Simulation summary

Within GGA-PBEsol, ordered Na0.5Li0.5BH4 (No. 38) is found to have a harmonic average of the effective mass of holes over crystal directions of 1.299 m0.